crystal	space group	system	theory	result	experiment
spinel Y2CdS4	-	-0.5% (001) biaxial strain	DFT-r2SCAN	theoretical density 3.920 g cm⁻³; average nearest-neighbor distance 2.613 angstrom; shortest Cd–neighbor distance in the first coordination shell 2.565 angstrom; longest Cd bond length in the first coordination shell 2.565 angstrom; out-of-plane strain normal to (001) 0.614 %	unstrained Y2CdS4 (spinel, Fd-3m): density = 3.94 g/cm³ (calculated from X-ray cell)
Nb2O2F3	C2/c	-	DFT-PBEsol	calculated band gap Eg 0.00 eV	-
InAlO3	Cm	-	DFT (LDA)	formation energy from the elements -2.54 eV per atom	-
InSe	-	sheet	DFT-PBE	CBM depth below vacuum 3.79 eV	-
Al2PBi	R3m	+0.75% biaxial strain in the (11-20) plane	AM05	electronic DOS in a window of about ±0.2 eV centered on the Fermi energy 0.054 states/eV per atom	-
trigonal ordered Sn0.25Ge0.75	No. 156	-	DFT (LDA)	unit cell dimension a 4.098 angstrom; c-axis lattice parameter 13.71 angstrom; theoretical density 5.605 g cm⁻³; average nearest-neighbor distance 2.502 angstrom; shortest Ge–neighbor distance in the first coordination shell 2.440 angstrom; longest Ge bond length in the first coordination shell 2.622 angstrom	-
rhombohedral LuWAs3	No. 167	P = 4 GPa	DFT-PBEsol	unit cell dimension a 7.135 angstrom; c-axis lattice parameter 13.57 angstrom; theoretical density 9.718 g cm⁻³; average nearest-neighbor distance 2.539 angstrom; shortest As–neighbor distance in the first coordination shell 2.480 angstrom; longest As bond length in the first coordination shell 2.776 angstrom	-
calcite-type ZnCO3	-	+0.5% (0001) biaxial strain	HSE06@PBE	calculated Eg^dir 6.833 eV	-
trigonal Ga3PSb2	No. 156	-	DFT (LDA)	volume 25.4 Å^3/atom	-
AlBN2	P-62m	-	rev-vdW-DF2	unit cell dimension a 4.895 angstrom; c-axis lattice parameter 6.431 angstrom; theoretical density 2.456 g cm⁻³; average nearest-neighbor distance 1.557 angstrom; shortest Al–neighbor distance in the first coordination shell 1.745 angstrom; longest Al bond length in the first coordination shell 1.873 angstrom	-
PbGeSi4N8	R3m	-	TPSS	conduction-band effective mass 0.32 m_0	-
rhombohedral ordered CdGa0.5In1.5O4	No. 166	-	HSE06@PBE	calculated Eg^dir 2.488 eV	-
cubic Ba2ZrRuO6	No. 225	-1% (001) biaxial strain	DFT-PBE	volume 13.9 Å^3/atom	-
hexagonal ZrCo6Si6	No. 191	-	MACE-MPA-0 (machine-learned potential)	lowest q = 0 optical phonon frequency ν_opt (minus sign if imaginary) -46.03 cm-1	-
cubic NiCr2Se4	No. 227	-	PET-OMat-S (machine-learned potential)	bulk modulus B 76 GPa	-
orthorhombic ordered Zr0.5Ti0.5O2	No. 31	-0.5% (001) biaxial strain	rigid-ion Morse (force field)	volume 11.6 Å^3/atom	-